Cs2Mn(SO4)2·6H2O (P21/c): theory against experiment

Density
- calculated, r2SCAN+U: 2.78 g/cm³
- measured: 2.763 g/cm³ (Tutton salt, X-ray density)
- measured: 2.7375 g/cm³ (Tutton salt, 293 K)